Computed values

WNb2O6 in C222
functional: MACE-MPA-0 (machine-learned potential)
bulk modulus: 36 GPa